DFT results

Compound, Symmetry, Case, Functional, Result
InSr2Ge2, P4/mbm, -, linear response in PBEsol, electron-phonon coupling constant λ 0.94
WSI4, I4, -, r²SCAN+D4, magnetic moment 0.00 Bohr magnetons per atom
filled β-cristobalite-type TaCsN2, -, -, the Wannier-Mott model (on r²SCAN's masses and permittivity), Wannier-Mott exciton radius 13.9 Å; E_b (Wannier-Mott) 0.091 eV
ZnCu2O2, C222, -, HSE06, cell volume per atom 12.4 A^3/atom
Ir2Bi2O7, Fd-3m, -, r²SCAN, crystallographic density D_x 11.01 g cm⁻³; E_hull (compound itself excluded from the hull) -9 meV/atom; cohesive energy (E_coh) 4.63 eV atom⁻¹; D(E_F) 0.37 per eV per atom
AgSrH, Cmcm, -, r²SCAN, cell volume per atom 21.2 A^3/atom
Be2ScP2, P-3m1, -, isotropic Eliashberg theory in r²SCAN, r2SCAN-based critical temperature within the isotropic Migdal–Eliashberg formalism 0.0 K
Sc2NS, P63/mmc, -, PBEsol, "ρ_el-ph (T = 300 K, lowest-resistivity direction) 15.01 μΩ cm; maximum-to-minimum directional resistivity ratio 10.17; phonon contribution to the electrical resistivity at 77 K (Ziman formula) 1.03 μΩ cm; temperature coefficient of resistivity (TCR) due to electron-phonon scattering at 300 K 0.46 % per K; Drude scattering time τ at 300 K 15.0 fs; DFT-PBEsol intraband plasma frequency 3.90 eV"
Re3Tc, Pm-3m, -, r²SCAN, E_f 0.06 eV atom⁻¹
ZnCuYP2, P3m1, -, r²SCAN, magnetic moment 0.00 Bohr magnetons per atom
NH4Cl3, R3m, -, HSE06, calculated band gap 3.75 eV
ZnNaAs, Pca21, start: r²SCAN, G0W0@r²SCAN, minimum over k of E_c(k) − E_v(k) in r2SCAN-based G0W0 1.57 eV; smallest vertical gap minus band gap by single-shot GW on r2SCAN orbitals 0.00 eV
γ-CuCl, -, "temperature: 600, doping: 21", a relaxation time of 10 fs in r²SCAN with spin-orbit coupling, "maximum n-type power factor at 600 K (τ = 10 fs) 5.9 μW/(cm K²); p-type PF_max (600 K, τ = 10 fs) 46.4 μW/(cm K²)"
AlBeCo, I4mm, -, r²SCAN, cell volume per atom 10.4 A^3/atom
Mo2MnB2, P4/mbm, -, r²SCAN, cell volume per atom 10.7 A^3/atom
Rh3Tc2Li, P-6m2, -, PBEsol with the coupling to phonons, γ 25.50 mJ/(mol K²)